Simulation summary

DFT-r2SCAN gives NbFeAl (Cmcm) a net magnetic moment μ of 0.00 μB per atom.